Calculated properties

Crystal	Space group	Case	Functional	Remark	Result
hydroxylated α-cristobalite SiO<sub>2</sub>(101) (single silanols, 4.9 OH/nm²)	-	C atom (in a molecule with no bond to the surface; bonded to 3 H and N; one of 6 alike) of intact adsorbed B(NMe2)3, surface coverage 0.61 nm⁻²	PBEsol ΔSCF on r2SCAN+rVV10 geometries	its lab check passed, but had no case like this	core-level C 1s binding energy (from the vacuum level of the adsorbate-free surface, calibrated to one measured line) 291.21 eV
gaseous SiMe2I	-	name: iododimethylsilicon	binary-encounter-Bethe (BEB) theory on G0W0 levels//ωB97X-D3(BJ)	not checked against measurements	electron-impact ionization rate coefficient (Maxwellian electrons, kT = 2 eV) 8.4e-16 m³/s; electron-impact ionization rate coefficient (Maxwellian electrons, kT = 3 eV) 5.5e-15 m³/s; electron-impact ionization rate coefficient (Maxwellian electrons, kT = 5 eV) 3e-14 m³/s; electron-impact ionization rate coefficient (Maxwellian electrons, kT = 10 eV) 1.3e-13 m³/s
C	Fd-3m	Ag on C's site, charge +1, spin 1, about C3v symmetry, nucleus: C with 4 C at 1.52 to 1.55 Å, 2.27 Å from the atom with the most spin, mean of 6 alike	PBEsol on HSE06 geometries	-	isotropic ¹³C hyperfine coupling a 15.1 MHz; axial ¹³C hyperfine coupling b (A∥ = a + 2b) 2.29 MHz; net spin on the atom (in its Voronoi cell) 0.035 electrons
glassy Ga<sub>2</sub>O<sub>3</sub>	-	Ga atom (with a share of the trapped electrons; neighbours O at 1.89, 1.95 and 2.00 Å; nearest metal Ga at 2.48 Å; 1.83 Å from the defect) at an O vacancy holding one H (charge -1; as H on metal; the missing O was bonded to 3 Ga; nearest metals Ga at 1.5 Å, Ga at 1.8 Å, Ga at 2.2 Å, Ga at 3.3 Å and Ga at 3.4 Å)	r²SCAN	not checked against measurements; a learned potential made the glass; metals trap two of the electrons; without the cell's charged background, about 0.2 eV higher per unit of positive charge; with the core hole its sign may differ	initial-state Ga 1s binding-energy shift (relative to its element's mean in the defect-free film) -0.19 eV; initial-state Ga 1s binding-energy shift (relative to the same atom without the defect) -0.45 eV